Simulation summary

- amorphous InGaZnO4 of low density (4.75 g/cm³), In atom (bonded to 4 O at 1.98 to 2.12 Å), defect-free, quenched sample 4: r2SCAN (remark: such values missed their lab check, which had only other elements; a learned potential made the glass) ¹¹⁵In NQCC (C_Q) -326 MHz, quadrupolar asymmetry 0.67
- amorphous In-Ga-Zn oxide (In:Ga:Zn = 4:2:3), In atom (bonded to 6 O; 3.61 Å from the defect) at interstitial H (charge -1; as a hydroxyl; nearest metals Zn at 2.4 Å, Zn at 2.6 Å, Ga at 2.7 Å, In at 2.8 Å and In at 2.8 Å): LAK on r2SCAN geometries (remark: such values missed their lab check, which had only other elements; a learned potential made the glass; metals trap two of the electrons, and in HSE06 such forms are almost never as stable as charge +1; the sign means little, as η is near 1) ¹¹⁵In NQCC (C_Q) -182 MHz
- amorphous ternary oxide containing indium and zinc in a mole ratio of 5 to 1, In atom (bonded to 6 O; 3.56 Å from the defect) at interstitial H (charge -1; as a hydroxyl; nearest metals In at 2.7 Å, In at 2.8 Å, In at 2.8 Å, In at 2.8 Å and In at 2.9 Å): r2SCAN (remark: such values missed their lab check, which had only other elements; a learned potential made the glass; metals trap two of the electrons, and in HSE06 such forms are almost never as stable as charge +1; includes a lasting rearrangement of the glass) ¹¹⁵In NQCC (C_Q) 267 MHz, quadrupolar asymmetry 0.73
- non-crystalline In–Ga–Zn oxide with [In]:[Ga]:[Zn] = 2:2:1, In atom (bonded to 6 O; 2.86 Å from the defect) at interstitial H (charge +1; as a hydroxyl; nearest metals In at 2.6 Å, In at 2.8 Å, In at 2.9 Å, In at 3.0 Å and Ga at 3.1 Å): r2SCAN (remark: such values missed their lab check, which had only other elements; a learned potential made the glass) ¹¹⁵In NQCC (C_Q) -238 MHz, quadrupolar asymmetry 0.36
- non-crystalline In–Ga–Zn oxide with [In]:[Ga]:[Zn] = 4:1:1, In atom (bonded to 6 O; 3.66 Å from the defect) at an O vacancy holding one H (charge -1; as H on metal; the missing O was bonded to 3 In and 1 Zn; nearest metals Zn at 1.6 Å, In at 2.1 Å, In at 2.2 Å, In at 3.6 Å and In at 3.7 Å): LAK on r2SCAN geometries (remark: such values missed their lab check, which had only other elements; a learned potential made the glass; it may ionize in a larger cell; metals trap two of the electrons, and in HSE06 such forms are almost never as stable as charge +1; includes a lasting rearrangement of the glass; the sign means little, as η is near 1) ¹¹⁵In NQCC (C_Q) -139 MHz
- non-crystalline In–Ga–Zn oxide with [In]:[Ga]:[Zn] = 5:1:3, In atom (bonded to 6 O at 2.11 to 2.32 Å), undefected host, quenched structure no. 3: LAK on r2SCAN geometries (remark: such values missed their lab check, which had only other elements; a learned potential made the glass) ¹¹⁵In NQCC (C_Q) -165 MHz
- amorphous In-Ga oxide (In:Ga = 1:1), In atom (bonded to 5 O at 2.03 to 2.41 Å), defect-free, quenched sample 3: r2SCAN with semicore states (remark: such values missed their lab check, which had only other elements; a learned potential made the glass) ¹¹⁵In NQCC (C_Q) -335 MHz
- amorphous ternary oxide containing indium and gallium in a mole ratio of 2 to 1, In atom (bonded to 6 O; 3.03 Å from the defect) at interstitial H (charge +1; as a hydroxyl; nearest metals In at 2.4 Å, In at 2.6 Å, In at 2.7 Å, In at 2.7 Å and Ga at 2.9 Å): r2SCAN (remark: such values missed their lab check, which had only other elements; a learned potential made the glass) ¹¹⁵In NQCC (C_Q) -211 MHz, quadrupolar asymmetry 0.10
- non-crystalline In2O3, In atom (bonded to 5 O; 2.17 Å from the defect) at an O vacancy (charge +2; the missing O was bonded to 4 In; nearest metals In at 2.1 Å, In at 2.2 Å, In at 2.3 Å, In at 2.7 Å and In at 3.5 Å): LAK on r2SCAN geometries (remark: such values missed their lab check, which had only other elements; a learned potential made the glass; the structure isn't a minimum in HSE06; includes a lasting rearrangement of the glass) ¹¹⁵In NQCC (C_Q) -151 MHz
- non-crystalline In–Ga–Zn oxide with [In]:[Ga]:[Zn] = 10:1:1, In atom (bonded to 6 O; 2.85 Å from the defect) at interstitial H (charge -1; as H on metal; nearest metals In at 1.8 Å, In at 2.1 Å, In at 2.8 Å, In at 2.8 Å and In at 2.8 Å): LAK on r2SCAN geometries (remark: such values missed their lab check, which had only other elements; a learned potential made the glass; usually not the lowest form at this charge) ¹¹⁵In NQCC (C_Q) -172 MHz
- amorphous ternary oxide containing indium and gallium in a mole ratio of 3 to 1, In atom (bonded to 5 O; 2.58 Å from the defect) at interstitial H (charge +1; as a hydroxyl; nearest metals Ga at 2.4 Å, In at 2.5 Å, Ga at 2.5 Å, In at 2.6 Å and In at 3.3 Å): r2SCAN (remark: such values missed their lab check, which had only other elements; a learned potential made the glass) ¹¹⁵In NQCC (C_Q) -49 MHz, quadrupolar asymmetry 0.87
- non-crystalline In–Ga–Zn oxide with [In]:[Ga]:[Zn] = 3:1:2, In atom (bonded to 5 O and 1 H; to 6 O without the defect; 1.99 Å from the defect) at an O vacancy holding one H (charge +1; as H on metal; the missing O was bonded to 2 In, 1 Ga and 1 Zn; nearest metals In at 2.0 Å, In at 2.2 Å, Ga at 2.3 Å, Zn at 2.9 Å and Ga at 3.3 Å): LAK on r2SCAN geometries (remark: such values missed their lab check, which had only other elements; a learned potential made the glass; the sign means little, as η is near 1) ¹¹⁵In NQCC (C_Q) 137 MHz
- non-crystalline In–Ga–Zn oxide with [In]:[Ga]:[Zn] = 3:2:1, In atom (bonded to 4 O; to 5 O without the defect; 2.61 Å from the defect) at an O vacancy holding one H (charge +1; as H on metal; the missing O was bonded to 2 In and 1 Zn; nearest metals In at 1.9 Å, Zn at 2.3 Å, In at 2.6 Å, Ga at 2.9 Å and Ga at 3.3 Å): r2SCAN (remark: such values missed their lab check, which had only other elements; a learned potential made the glass; includes a lasting rearrangement of the glass) ¹¹⁵In NQCC (C_Q) 197 MHz, quadrupolar asymmetry 0.89
- non-crystalline In–Ga–Zn oxide with [In]:[Ga]:[Zn] = 2:1:2, In atom (bonded to 4 O; 3.46 Å from the defect) at an O vacancy holding one H (charge +1; as H on metal; the missing O was bonded to 1 In, 1 Ga and 1 Zn; nearest metals Ga at 1.8 Å, Zn at 1.9 Å, In at 2.2 Å, In at 3.5 Å and Ga at 3.5 Å): HSE06 on r2SCAN geometries (remark: such values missed their lab check, which had only other elements; a learned potential made the glass) ¹¹⁵In NQCC (C_Q) 341 MHz
- non-crystalline In–Ga–Zn oxide with [In]:[Ga]:[Zn] = 1:1:2, In atom (bonded to 5 O; 3.08 Å from the defect) at interstitial H (charge -1; as H on metal; nearest metals Ga at 1.7 Å, In at 1.9 Å, Zn at 2.7 Å, In at 3.1 Å and Zn at 3.2 Å): r2SCAN (remark: such values missed their lab check, which had only other elements; a learned potential made the glass; usually not the lowest form at this charge) ¹¹⁵In NQCC (C_Q) -190 MHz, quadrupolar asymmetry 0.20
- non-crystalline In–Ga–Zn oxide with [In]:[Ga]:[Zn] = 3:1:1, In atom (bonded to 6 O at 2.10 to 2.34 Å), undefected host, quenched structure no. 3: r2SCAN (remark: such values missed their lab check, which had only other elements; a learned potential made the glass; the sign means little, as η is near 1) ¹¹⁵In NQCC (C_Q) -148 MHz, quadrupolar asymmetry 0.94
- non-crystalline In–Ga–Zn oxide with [In]:[Ga]:[Zn] = 1:2:1, In atom (bonded to 5 O at 2.15 to 2.18 Å), undefected host, quenched structure no. 4: r2SCAN (remark: such values missed their lab check, which had only other elements; a learned potential made the glass) ¹¹⁵In NQCC (C_Q) 236 MHz, quadrupolar asymmetry 0.01
- amorphous In-Ga-Zn oxide (In:Ga:Zn = 5:1:6), In atom (bonded to 6 O; to 5 O without the defect; 3.69 Å from the defect) at an O vacancy holding one H (charge -1; as H on metal; the missing O was bonded to 1 In, 1 Ga and 1 Zn; nearest metals In at 1.7 Å, In at 2.0 Å, In at 2.3 Å, Zn at 2.3 Å and Zn at 3.7 Å): LAK on r2SCAN geometries (remark: such values missed their lab check, which had only other elements; a learned potential made the glass; the structure isn't a minimum in HSE06; metals trap two of the electrons, and in HSE06 such forms are almost never as stable as charge +1) ¹¹⁵In NQCC (C_Q) -141 MHz